| compound | case | functional | shortest adsorbate–surface N–Rh distance [Å] |
|---|---|---|---|
| NH(CH3)2 adsorbed on clean Rh(111) | coverage 1.01 per nm², intact | vdW-DF2 | 2.27 |